crystal; case; theory; remark; bond dissociation enthalpy at 298 K [kJ/mol]
gas-phase reaction SiF3(iPr-amd) → SiF3 + iPr-amd; iPr-amd: N,N'-diisopropylacetamidinato; ωB97M(2)//PBE0-D3(BJ); not checked against measurements; 466.7